Calculated properties

At the r²SCAN level, LaZr$_3$ (#123) shows an average Bader volume of La of 29.1 Å^3 and an average Bader volume of Zr of 25.2 Å^3.

At the r²SCAN level, BaYGe$_4$N$_7$ (#186) shows an average Bader volume of Ba of 23.8 Å^3, an average Bader volume of Y of 12.4 Å^3, an average Bader volume of Ge of 9.0 Å^3 and an average Bader volume of N of 14.8 Å^3.

According to r²SCAN+rVV10, Rb$_2$ZrBr$_4$F$_2$ (#12) has an average Bader volume of Rb of 27.7 Å^3, an average Bader volume of Zr of 11.6 Å^3, an average Bader volume of Br of 39.6 Å^3 and an average Bader volume of F of 18.2 Å^3.

According to r²SCAN, Sr$_2$ScIrO$_6$ (#12) has an average Bader volume of Sr of 16.0 Å^3, an average Bader volume of Sc of 8.0 Å^3, an average Bader volume of Ir of 10.9 Å^3 and an average Bader volume of O of 12.7 Å^3.

According to r²SCAN, Ti2WSi6 (C222) has an average Bader volume of Ti of 9.4 Å^3, an average Bader volume of W of 15.9 Å^3 and an average Bader volume of Si of 14.7 Å^3.

According to r²SCAN, AmP (Fm-3m) has an average Bader volume of Am of 20.9 Å^3 and an average Bader volume of P of 27.4 Å^3.

According to r²SCAN+rVV10, RbCaBrCl$_2$ (#99) has an average Bader volume of Rb of 32.0 Å^3, an average Bader volume of Ca of 12.7 Å^3, an average Bader volume of Br of 43.1 Å^3 and an average Bader volume of Cl of 36.2 Å^3.

According to r²SCAN, Sc$_6$Zr$_2$Ti (#136) has an average Bader volume of Sc of 17.1 Å^3, an average Bader volume of Zr of 42.2 Å^3 and an average Bader volume of Ti of 25.7 Å^3.

According to r²SCAN+rVV10, CuIn$_2$Se$_2$S$_2$ (#5) has an average Bader volume of Cu of 14.0 Å^3, an average Bader volume of In of 19.6 Å^3, an average Bader volume of Se of 30.5 Å^3 and an average Bader volume of S of 27.9 Å^3.

At the r²SCAN level, Li$_2$Cu(AsO$_4$)(CO$_3$) (#11) shows an average Bader volume of Li of 3.5 Å^3, an average Bader volume of Cu of 8.6 Å^3, an average Bader volume of C of 3.3 Å^3, an average Bader volume of As of 7.6 Å^3 and an average Bader volume of O of 15.6 Å^3.

According to r²SCAN, CoBe$_5$ (#216) has an average Bader volume of Co of 19.2 Å^3 and an average Bader volume of Be of 2.4 Å^3.

According to r²SCAN, Pd6BiSe2 (I4mm) has an average Bader volume of Pd of 17.1 Å^3, an average Bader volume of Bi of 18.9 Å^3 and an average Bader volume of Se of 22.5 Å^3.

According to r²SCAN, La$_4$Zn$_2$Ga (#166) has an average Bader volume of La of 28.6 Å^3, an average Bader volume of Zn of 30.0 Å^3 and an average Bader volume of Ga of 28.4 Å^3.

At the r²SCAN level, RbNaMgP2O7 (Cmc21) shows an average Bader volume of Rb of 27.9 Å^3, an average Bader volume of Na of 9.4 Å^3, an average Bader volume of Mg of 5.0 Å^3, an average Bader volume of P of 2.9 Å^3 and an average Bader volume of O of 18.2 Å^3.

At the r²SCAN level, MgPdAgIn (#216) shows an average Bader volume of Mg of 5.9 Å^3, an average Bader volume of Pd of 23.6 Å^3, an average Bader volume of Ag of 21.7 Å^3 and an average Bader volume of In of 19.1 Å^3.

At the r²SCAN level, skutterudite Sn$_3$Ir$_2$Se$_3$ shows an average Bader volume of Sn of 21.2 Å^3, an average Bader volume of Ir of 21.7 Å^3 and an average Bader volume of Se of 24.9 Å^3.